Simulation summary

r2SCAN+SOC run on CGe4Si4Sn (space group Cm, No. 8) (remark: doubtful: it includes the strain energy of another functional's geometry) finished: mixing energy relative to SnSi8C and SnGe8C in the Cm structure = -20.56 meV/atom